{"formula": "2H-SiC", "sg": "P63mc", "xc": "RPBE", "minimum optical phonon frequency ω_min at the Γ point (imaginary modes negative) [cm⁻¹]": 254.8}
{"formula": "tetragonal Mn2FeNi", "sg": "P4/mmm", "case": "(100)-plane biaxial strain: -1.5%", "xc": "MACE-MPA-0 (machine-learned potential)", "atomic volume [Å^3/atom]": 12.0}
{"formula": "orthorhombic Sn2ZrTiO6", "sg": "Pmm2", "xc": "DFT (r2SCAN)", "atomic volume [Å^3/atom]": 13.8}
{"formula": "MoTe2", "case": "2D sheet", "xc": "rSCAN", "remark": "without LO-TO splitting", "top zone-centre optical mode [cm⁻¹]": 294}
{"formula": "WSSe", "case": "2D sheet", "xc": "DFT (PBE)", "remark": "doubtful", "ionization potential [eV]": 5.05}
{"formula": "tetragonal Ca2ScTaO6", "sg": "P4/mmm", "xc": "DFT (LDA)", "atomic volume [Å^3/atom]": 12.5}
{"formula": "monoclinic InGa2Al3N6", "sg": "Cm", "case": "+0.5% axial strain in the [001] direction", "xc": "DFT (PBEsol)", "CBM effective mass [m_e]": 0.23}
{"formula": "CrMnPGe", "sg": "Cm", "xc": "MACE-MPA-0 (machine-learned potential)", "remark": "doubtful: it relaxed to a cell whose proportions differ from the given one's by over 8%", "polycrystalline shear modulus in the Voigt-Reuss-Hill approximation [GPa]": 62.81, "VRH-averaged elastic modulus E [GPa]": 146.4, "Poisson's ratio (Voigt–Reuss–Hill average)": 0.165, "longitudinal acoustic velocity (polycrystalline average) [km/s]": 4.821, "transverse acoustic velocity v_T in polycrystalline form [km/s]": 3.053, "Debye temperature Θ_D from the average sound velocity [K]": 425.5}
{"formula": "tetragonal TiVHg", "sg": "I4mm", "xc": "DFT (PBEsol)", "atomic volume [Å^3/atom]": 16.5}
{"formula": "B4N2AsP", "sg": "P1", "case": "+1% uniaxial strain along [001]", "xc": "DFT (PBEsol)", "a [Å]": 3.269, "b [Å]": 5.099, "unit-cell edge length c [Å]": 5.562, "density [g cm⁻³]": 3.624, "avg. NN distance r_NN [Å]": 1.621, "smallest first-neighbour distance of phosphorus [Å]": 1.892}
{"formula": "rhombohedral Ti2O3", "sg": "R-3m", "xc": "DFT (PBE)", "remark": "doubtful", "static relative permittivity": 7.8, "experimental value": "Ti2O3 (corundum, R-3c): static permittivity 45 (approximate)"}
{"formula": "orthorhombic LiMgF3", "sg": "Cmcm", "xc": "HSE06@PBE", "calculated band gap [eV]": 9.28}
{"formula": "Sn2NBr", "case": "sheet, -0.8% uniaxial strain in its plane, at right angles to a shortest lattice vector", "xc": "HSE06@PBE", "calculated band gap [eV]": 1.07}
{"formula": "monoclinic Au3In2Sb", "sg": "C2/m", "xc": "PET-OMAD-S (machine-learned potential)", "polycrystalline shear modulus in the Voigt-Reuss-Hill approximation [GPa]": 12.36, "VRH-averaged elastic modulus E [GPa]": 35.28, "Poisson's ratio (Voigt–Reuss–Hill average)": 0.427, "longitudinal acoustic velocity (polycrystalline average) [km/s]": 2.801, "transverse acoustic velocity v_T in polycrystalline form [km/s]": 1.002, "Debye temperature Θ_D from the average sound velocity [K]": 122.5}
{"formula": "tetragonal InGaN2", "sg": "P-4m2", "case": "applied [110]–[001] shear of +3.6%", "xc": "PET-OMat-S (machine-learned potential)", "remark": "without LO-TO splitting", "top zone-centre optical mode [cm⁻¹]": 592}
{"formula": "trigonal MoSeS", "sg": "P-3m1", "case": "-1.5% axial strain in the [11-20] direction", "xc": "rev-vdW-DF2", "atomic volume [Å^3/atom]": 19.0}